[rev-vdW-DF2] CHOH adsorbed on Ru(0001) precovered with 5.9 O per nm², 1.02 nm² cell: shortest C–Ru bond length between adsorbate and surface = 2.04 Å, shortest O–Ru bond length between adsorbate and surface = 2.24 Å, intra-adsorbate C–H bond length = 1.10 Å, intra-adsorbate C–O bond length = 1.45 Å, intra-adsorbate O–H bond length = 0.98 Å